Relaxed structures from a DFT study of Sb on As's site at the As core of the 90° Shockley partial in GaAs (F-43m)

They can include metastable forms and reference structures, such as a clean host or a free molecule. Learned potentials proposed many of the starting structures, and made any amorphous part.

The defect in the dipole's cell (As287Ga288Sb, charge -3, net moment 1 μB), relaxed in r2SCAN:
576
Lattice="19.6274 -19.6999 0.0151 21.968 19.6999 -0.0305 0 0 16.0337" pbc="T T T"
As 20.424 -16.832 0.013
Ga 22.711 -15.999 0.012
As 15.649 -13.57 0.009
As 22.616 -13.541 0.007
Ga 17.969 -12.736 0.01
As 10.973 -10.282 0.015
As 17.954 -10.271 0.007
Ga 20.274 -9.446 0.005
As 20.314 -6.988 0.005
Ga 22.632 -6.156 0.001
Ga 29.495 -6.197 0.002
Ga 8.601 -6.119 0.014
As 29.562 -3.762 0.035
As 36.259 -3.791 0.041
As 8.512 -3.661 0.016
As 22.732 -3.7 0.01
Ga 3.823 -2.865 0.013
Ga 18.186 -2.878 -0.001
Ga 25.043 -2.859 0.009
As 18.524 -0.433 -0.001
As 25.337 -0.408 0
As 38.191 -0.45 -0.013
Ga 35.816 0.284 0.047
Ga 1.131 0.41 0.025
As 35.385 2.753 -0.006
As 21.132 2.864 -0.005
As 28.093 2.878 0.01
Ga 30.511 3.621 0.042
Ga 16.639 3.749 -0.003
Ga 23.465 3.702 -0.002
Ga 37.688 3.66 -0.017
As 30.567 6.11 0.019
As 16.711 6.182 -0.002
As 23.579 6.16 -0.006
Ga 32.92 6.913 -0.008
Ga 19.006 6.989 -0.009
Ga 25.91 6.981 0
As 12.142 9.408 -0.015
As 19.028 9.433 -0.008
As 25.946 9.443 -0.007
Ga 14.436 10.219 0.011
Ga 21.325 10.263 -0.013
Ga 28.274 10.263 0.002
As 14.41 12.649 0.037
As 21.291 12.714 -0.016
As 28.251 12.728 -0.011
Ga 16.691 13.481 0.003
Ga 23.59 13.544 -0.017
As 23.492 15.997 -0.023
Ga 18.867 16.801 -0.008
Ga 31.847 -2.928 0.069
As 32.237 -0.55 0.144
As 3.472 -0.414 0.081
Ga 7.917 0.401 0.056
Ga 13.885 0.618 0.27
Ga 11.642 0.612 1.306
Ga 12.179 -6.06 1.94
As 12.242 -3.574 1.85
As 10.965 2.934 1.895
Ga 8.704 7.027 1.942
As 16.96 -16.838 2.008
Ga 19.259 -16 2.014
As 19.157 -13.544 2.011
As 26.046 -13.498 1.986
Ga 14.45 -12.771 2.016
Ga 21.462 -12.72 2.008
As 14.458 -10.281 2.007
As 21.433 -10.264 2.006
As 28.312 -10.243 1.982
Ga 30.625 -9.481 1.992
Ga 9.818 -9.403 2.022
Ga 16.79 -9.448 2.014
Ga 23.736 -9.43 2.005
As 30.622 -7.058 1.99
As 16.834 -6.977 2.019
As 23.767 -6.98 2.004
As 9.832 -6.906 2.012
Ga 19.17 -6.161 2.013
Ga 26.074 -6.161 1.997
As 5.04 -3.666 2.024
As 19.289 -3.701 2.023
As 26.164 -3.711 1.996
Ga 21.623 -2.863 2.015
Ga 28.472 -2.902 2.006
Ga 35.139 -2.87 2.025
Ga 14.682 -2.817 1.977
As 28.731 -0.452 1.95
As 34.652 -0.498 2.014
As 21.908 -0.412 2.021
Ga 17.495 0.403 2.031
Ga 24.241 0.435 2.002
Ga 39.307 0.407 1.973
As 31.691 2.73 2.048
As 4.237 2.875 2.001
As 17.711 2.861 2.001
As 24.601 2.88 2.009
Ga 34.138 3.513 2.003
Ga 20.014 3.692 2.004
Ga 26.973 3.699 2.024
Ga 6.489 3.76 1.96
Ga 13.209 3.82 1.968
As 34.09 6.037 1.993
As 20.127 6.148 1.996
As 13.271 6.236 1.999
As 27.069 6.164 2.012
Ga 29.427 6.946 2.032
Ga 15.576 6.987 2.001
Ga 22.436 6.985 1.999
As 15.587 9.419 2.008
As 22.476 9.443 1.994
As 29.458 9.436 2.008
Ga 17.88 10.237 2
Ga 24.789 10.277 1.995
As 17.848 12.676 2
As 24.769 12.736 1.991
Ga 20.128 13.524 1.99
Ga 27.086 13.573 1.996
As 20.038 15.971 1.986
Ga 22.308 16.814 1.982
As 22 19.269 1.985
Ga 32.899 -6.214 2.057
As 32.885 -3.787 2.106
Ga 7.357 -2.79 2.062
As 15.205 -0.406 2.058
Ga 31.103 0.283 2.133
Ga 4.665 0.427 2.067
As 7.048 -0.335 2.203
As 11.753 -0.363 3.632
Ga 11.194 -2.753 3.911
Ga 27.669 0.389 3.941
Ga 35.927 0.369 3.857
Ga 9.854 3.812 3.924
As 9.846 6.243 3.938
As 20.431 -16.826 4.02
Ga 22.721 -15.995 4.022
As 15.678 -13.549 4.015
As 22.614 -13.543 4.014
Ga 17.992 -12.723 4.015
Ga 24.905 -12.715 4.006
As 10.978 -10.275 4.021
As 17.97 -10.263 4.013
As 24.867 -10.268 4.005
Ga 27.164 -9.461 3.992
Ga 13.3 -9.402 4.002
Ga 20.287 -9.442 4.011
As 20.328 -6.985 4.011
As 27.167 -7.03 3.999
As 13.321 -6.909 3.982
Ga 29.479 -6.304 3.992
Ga 22.642 -6.15 4.007
Ga 15.676 -6.119 4.021
Ga 8.679 -6.005 4.023
As 29.485 -3.896 3.977
As 36.269 -3.765 4.002
As 15.767 -3.651 4.032
As 22.76 -3.697 4.007
As 8.708 -3.495 4.03
Ga 3.803 -2.872 4.018
Ga 18.146 -2.856 4.023
Ga 25.079 -2.868 3.999
As 3.467 -0.417 4.02
As 25.345 -0.416 3.999
As 38.263 -0.433 3.994
Ga 1.148 0.42 4.003
Ga 14.051 0.39 4.046
As 28.141 2.828 4.018
As 35.44 2.818 3.997
As 14.28 2.864 3.955
As 21.136 2.87 4.011
As 7.571 3.004 3.991
Ga 16.576 3.677 3.998
Ga 23.467 3.71 4.009
Ga 37.742 3.688 3.982
As 16.682 6.13 4
As 30.595 6.07 4.042
As 23.587 6.172 4.004
Ga 32.937 6.923 3.996
Ga 12.138 7.03 3.997
Ga 18.983 6.955 4
Ga 25.916 7.008 4.004
As 19.02 9.403 3.997
As 12.135 9.456 3.999
As 25.967 9.475 3.999
Ga 14.443 10.224 4.009
Ga 21.315 10.249 3.998
Ga 28.302 10.309 4.001
As 14.427 12.652 4.02
As 21.287 12.701 3.993
As 28.311 12.793 3.994
Ga 16.703 13.498 4
Ga 23.583 13.535 3.993
As 23.483 15.988 3.987
Ga 18.889 16.811 3.989
Ga 31.718 -3.02 4.126
As 18.492 -0.412 4.089
Ga 20.832 0.42 4.051
Ga 30.588 3.56 4.065
Ga 8.079 0.616 4.288
As 31.229 -0.618 4.563
Ga 10.315 0.606 5.328
As 28.948 -0.587 5.773
As 34.911 -0.463 5.885
As 10.938 2.931 5.905
As 16.966 -16.829 6.029
Ga 19.268 -15.999 6.03
As 19.161 -13.54 6.025
As 26.042 -13.496 6.025
Ga 14.501 -12.718 6.017
Ga 21.466 -12.72 6.022
As 21.435 -10.263 6.018
As 14.482 -10.244 6.005
As 28.314 -10.247 5.997
Ga 30.618 -9.461 6.019
Ga 9.819 -9.401 6.023
Ga 16.811 -9.432 6.016
Ga 23.737 -9.432 6.009
As 16.853 -6.97 6.011
As 23.767 -6.982 6.011
As 30.617 -7.034 6.022
As 9.83 -6.906 6.026
Ga 32.921 -6.267 6.044
Ga 19.187 -6.156 6.015
Ga 26.076 -6.176 6.005
Ga 12.176 -6.059 6.006
As 5.014 -3.693 6.015
As 19.31 -3.701 6.01
As 26.158 -3.73 6.005
As 12.228 -3.57 6.005
Ga 28.471 -2.983 5.953
Ga 21.646 -2.863 6.009
Ga 35.121 -2.927 5.982
Ga 7.318 -2.809 6.014
As 21.98 -0.417 6.028
Ga 24.308 0.435 6.019
Ga 39.355 0.423 5.988
As 4.228 2.881 6.018
As 17.683 2.859 6.012
As 24.615 2.886 6.008
Ga 13.229 3.717 5.966
Ga 20 3.685 6.009
Ga 26.979 3.706 5.987
Ga 34.251 3.661 6.013
Ga 6.492 3.763 6.02
As 20.119 6.142 6.007
As 34.152 6.135 6.003
As 13.257 6.165 5.982
As 27.072 6.17 6.002
Ga 8.708 7.016 5.96
Ga 15.556 6.962 6
Ga 22.429 6.98 6.004
Ga 29.426 6.966 6.014
As 15.581 9.4 6.004
As 22.471 9.436 6.002
As 29.457 9.449 6.005
Ga 17.878 10.22 5.997
Ga 24.784 10.268 6.001
As 17.857 12.659 5.988
As 24.759 12.724 5.997
Ga 20.135 13.523 5.997
Ga 27.073 13.555 5.992
As 20.052 15.974 5.987
Ga 22.323 16.823 5.995
As 22.06 19.285 6.005
As 32.897 -3.842 6.08
Ga 14.636 -2.787 6.06
As 6.764 -0.398 6.094
Ga 4.484 0.418 6.061
Ga 17.306 0.415 6.083
As 31.92 2.793 6.086
As 14.916 -0.336 6.203
Ga 32.638 0.394 6.278
As 10.204 -0.386 7.635
Ga 10.819 -2.775 7.913
Ga 27.937 0.44 7.913
Ga 35.956 0.361 7.899
Ga 9.867 3.779 7.926
As 20.429 -16.825 8.042
Ga 22.716 -15.993 8.036
As 15.673 -13.544 8.03
As 22.621 -13.535 8.028
Ga 17.99 -12.72 8.031
Ga 24.902 -12.67 8.018
As 10.982 -10.26 8.033
As 17.967 -10.256 8.026
As 24.881 -10.227 8.016
Ga 13.313 -9.425 8.014
Ga 20.286 -9.436 8.023
Ga 27.187 -9.421 8.002
As 20.328 -6.977 8.023
As 27.213 -6.975 8.01
As 13.356 -6.949 7.99
Ga 29.521 -6.177 8.025
Ga 8.601 -6.118 8.032
Ga 15.703 -6.146 8.019
Ga 22.648 -6.147 8.019
As 36.282 -3.806 7.958
As 8.511 -3.659 8.035
As 15.831 -3.689 8.014
As 22.762 -3.689 8.012
As 29.589 -3.724 7.983
Ga 3.829 -2.864 8.037
Ga 18.191 -2.872 8.021
Ga 25.084 -2.85 7.998
As 18.529 -0.428 8.021
As 25.519 -0.41 7.957
As 38.27 -0.441 7.986
Ga 20.854 0.417 8.011
As 35.439 2.806 8.02
As 7.625 2.883 8
As 21.133 2.868 8.012
As 28.185 2.884 7.964
As 14.352 3 8.005
Ga 30.605 3.619 8.038
Ga 23.465 3.706 8.006
Ga 37.745 3.69 8.014
Ga 16.634 3.752 8.013
As 30.6 6.111 8.01
As 9.838 6.213 7.96
As 16.707 6.186 8.01
As 23.578 6.164 8.009
Ga 32.942 6.944 8.008
Ga 12.139 6.985 7.984
Ga 19.002 6.989 8.009
Ga 25.908 6.983 8.006
As 12.14 9.412 7.989
As 19.029 9.431 8.007
As 25.947 9.445 8.007
Ga 14.443 10.198 8.01
Ga 21.325 10.263 8.006
Ga 28.273 10.269 8.008
As 14.427 12.625 8.027
As 21.295 12.713 8.004
As 28.251 12.732 8.002
Ga 16.71 13.46 7.984
Ga 23.594 13.545 8.004
As 23.499 15.997 8.002
Ga 18.891 16.796 7.985
Ga 31.919 -3.012 8.148
As 3.489 -0.412 8.112
Ga 1.156 0.419 8.07
Ga 7.915 0.402 8.076
Ga 13.879 0.619 8.289
As 32.483 -0.625 8.544
Ga 11.639 0.613 9.324
As 34.746 -0.639 9.755
As 12.242 -3.572 9.869
Ga 28.467 -2.834 9.927
As 10.963 2.934 9.912
As 16.962 -16.836 10.048
Ga 19.263 -15.998 10.046
As 19.158 -13.541 10.035
As 26.044 -13.499 10.006
Ga 14.456 -12.766 10.035
Ga 21.464 -12.716 10.03
As 14.462 -10.276 10.027
As 21.439 -10.259 10.025
As 28.307 -10.245 10.004
Ga 30.622 -9.5 10.004
Ga 9.82 -9.399 10.041
Ga 16.794 -9.444 10.032
Ga 23.742 -9.421 10.024
As 30.622 -7.081 10.009
As 16.841 -6.973 10.037
As 23.784 -6.969 10.022
As 9.832 -6.903 10.031
Ga 19.179 -6.156 10.029
Ga 12.18 -6.057 9.96
Ga 26.095 -6.144 10.013
As 5.039 -3.668 10.047
As 19.31 -3.696 10.035
As 26.175 -3.687 9.997
Ga 35.162 -3.053 9.967
Ga 21.652 -2.858 10.022
Ga 14.683 -2.814 9.996
As 21.975 -0.41 10.01
As 28.853 -0.405 9.993
Ga 17.492 0.408 10.047
Ga 24.343 0.424 9.969
Ga 39.286 0.409 10.021
As 4.238 2.874 10.024
As 17.709 2.866 10.017
As 24.624 2.876 9.996
Ga 34.124 3.534 10.021
Ga 20.014 3.697 10.018
Ga 26.994 3.68 9.994
Ga 6.489 3.76 9.981
Ga 13.206 3.822 9.983
As 34.095 6.052 10.009
As 13.268 6.238 10.011
As 20.125 6.152 10.015
As 27.079 6.153 10
Ga 8.701 7.024 9.961
Ga 15.575 6.984 10.016
Ga 22.435 6.986 10.014
Ga 29.428 6.962 10.015
As 15.586 9.414 10.021
As 22.475 9.443 10.013
As 29.458 9.446 10.008
Ga 17.877 10.235 10.011
Ga 24.789 10.274 10.012
As 17.846 12.675 10.005
As 24.769 12.733 10.012
Ga 20.126 13.521 10.006
Ga 27.086 13.571 10.014
As 20.029 15.97 9.999
Ga 22.301 16.814 10.001
As 21.983 19.27 10.013
Ga 32.924 -6.331 10.073
As 32.937 -3.929 10.13
Ga 7.356 -2.791 10.084
As 15.204 -0.403 10.075
Ga 4.67 0.427 10.099
As 31.679 2.796 10.09
As 7.051 -0.335 10.226
Ga 31.182 0.367 10.335
As 11.753 -0.363 11.65
Ga 11.194 -2.753 11.93
Ga 9.854 3.809 11.942
As 20.432 -16.83 12.045
Ga 22.721 -15.996 12.044
As 15.645 -13.586 12.037
As 22.613 -13.543 12.034
Ga 17.967 -12.745 12.038
Ga 24.904 -12.713 12.025
As 10.978 -10.28 12.04
As 17.959 -10.279 12.031
As 24.868 -10.265 12.024
Ga 13.297 -9.406 12.023
Ga 20.279 -9.449 12.029
Ga 27.162 -9.449 12.014
As 20.33 -6.989 12.027
As 27.179 -7.014 12.022
As 13.323 -6.912 12
Ga 29.507 -6.328 12.032
Ga 15.677 -6.12 12.038
Ga 22.647 -6.148 12.024
Ga 8.679 -6.006 12.042
Sb 29.58 -3.753 12.042
As 36.261 -3.791 12.023
As 15.775 -3.652 12.046
As 22.777 -3.693 12.021
As 8.708 -3.497 12.049
Ga 3.794 -2.876 12.038
Ga 18.156 -2.856 12.033
Ga 25.102 -2.853 12.021
As 38.102 -0.451 11.96
As 3.453 -0.421 12.042
As 25.387 -0.405 12.004
Ga 35.66 0.292 11.993
Ga 1.127 0.412 12.032
Ga 20.856 0.415 12.037
Ga 27.718 0.429 11.996
As 35.353 2.761 12.018
As 14.28 2.868 11.971
As 21.146 2.867 12.016
As 28.113 2.871 12.022
As 7.572 3.001 12.009
Ga 37.686 3.642 12.013
Ga 16.576 3.682 12.015
Ga 23.481 3.7 12.009
As 16.68 6.136 12.021
As 30.567 6.136 12.039
As 9.845 6.239 11.956
As 23.593 6.163 12.011
Ga 32.927 6.916 12.022
Ga 12.137 7.023 12.013
Ga 18.98 6.962 12.019
Ga 25.925 6.99 12.009
As 12.132 9.445 12.016
As 19.012 9.413 12.018
As 25.97 9.461 12.01
Ga 14.446 10.193 12.035
Ga 21.311 10.251 12.016
Ga 28.302 10.303 12.014
As 21.277 12.703 12.014
As 28.312 12.787 12.011
Ga 16.702 13.477 12.013
Ga 23.576 13.533 12.011
As 23.47 15.986 12.008
Ga 18.868 16.807 11.998
Ga 31.993 -2.877 12.134
As 18.508 -0.412 12.09
Ga 14.051 0.394 12.062
Ga 30.514 3.661 12.084
As 14.436 12.609 12.058
As 32.349 -0.496 12.269
Ga 8.083 0.615 12.309
Ga 10.317 0.606 13.347
As 10.941 2.93 13.923
As 16.936 -16.851 14.043
Ga 19.244 -16.014 14.043
As 19.147 -13.553 14.042
As 26.04 -13.5 14.042
Ga 14.438 -12.783 14.037
Ga 21.455 -12.726 14.038
As 14.455 -10.29 14.021
As 21.43 -10.267 14.035
As 28.309 -10.253 14.013
Ga 16.788 -9.459 14.032
Ga 30.618 -9.487 14.045
Ga 9.818 -9.406 14.043
Ga 23.734 -9.427 14.026
As 16.842 -6.991 14.025
As 23.771 -6.974 14.03
As 9.831 -6.91 14.043
Ga 19.177 -6.168 14.028
Ga 12.175 -6.061 14.023
Ga 26.081 -6.15 14.029
As 5.012 -3.699 14.031
As 19.308 -3.71 14.023
As 12.23 -3.572 14.021
Ga 21.647 -2.872 14.022
Ga 7.315 -2.812 14.03
As 21.964 -0.423 14.028
As 28.744 -0.407 14.034
Ga 24.283 0.433 14.012
Ga 39.232 0.386 13.988
As 4.231 2.877 14.034
As 17.689 2.86 14.025
As 24.602 2.881 14.024
Ga 34.078 3.49 14.045
Ga 13.231 3.718 13.985
Ga 20.009 3.682 14.019
Ga 26.959 3.705 14.027
Ga 6.493 3.76 14.037
As 34.08 6.023 14.022
As 20.122 6.141 14.02
As 13.257 6.165 14.003
As 27.066 6.169 14.024
Ga 8.705 7.011 13.976
Ga 15.557 6.963 14.027
Ga 22.435 6.973 14.017
Ga 29.414 6.976 14.044
As 15.578 9.4 14.042
As 22.472 9.431 14.017
As 29.452 9.455 14.028
Ga 17.87 10.232 14.022
Ga 24.786 10.258 14.015
As 17.839 12.675 14.026
As 24.758 12.716 14.011
Ga 20.118 13.529 14.017
Ga 27.072 13.547 14.009
As 20.02 15.98 14.012
Ga 22.295 16.823 14.011
As 21.98 19.28 14.005
As 30.621 -7.072 14.057
Ga 32.914 -6.279 14.066
As 32.936 -3.876 14.126
As 26.15 -3.696 14.051
Ga 35.168 -2.97 14.058
Ga 14.639 -2.787 14.073
Ga 28.433 -2.834 14.144
As 34.75 -0.586 14.053
As 6.763 -0.401 14.11
Ga 4.483 0.414 14.074
Ga 17.316 0.414 14.088
As 31.636 2.74 14.077
As 14.923 -0.336 14.214
Ga 31.116 0.262 14.187
As 10.207 -0.387 15.652
Ga 10.82 -2.777 15.927
Ga 9.869 3.779 15.942
Ga 24.897 -12.677 16.032
As 24.873 -10.235 16.031
Ga 13.302 -9.44 16.027
Ga 27.177 -9.431 16.016
As 13.351 -6.96 16.004
As 27.194 -6.99 16.028
Ga 15.698 -6.154 16.032
As 15.827 -3.695 16.027
Ga 20.845 0.415 16.021
Ga 27.659 0.447 16.01
As 7.628 2.882 16.016
As 14.356 2.999 16.022
As 9.839 6.212 15.975
Ga 12.141 6.983 16.008
